La₂Mn₂O₅ (Pbam), on the lattice of La2Cu2O5 | PBEsol | density of states within about 0.4 eV of the Fermi energy 0.353 states/eV per atom | near-E_F spin polarization -44.15 % | maximum atom-resolved spin moment 3.213 Bohr magnetons
Nb₃PdO₈ (Cm), on the lattice of Nb3NiO8 | r²SCAN+rVV10 | density of states within about 0.4 eV of the Fermi energy 0.284 states/eV per atom
SrFeCr₂O₈ (P3̄m1) | mTASK | density of states within about 0.4 eV of the Fermi energy 0.263 states/eV per atom | near-E_F spin polarization -99.97 % | maximum atom-resolved spin moment 4.133 Bohr magnetons
Co₄AsP₃Te₄ (Cm) | HSE06 | density of states within about 0.4 eV of the Fermi energy 0.108 states/eV per atom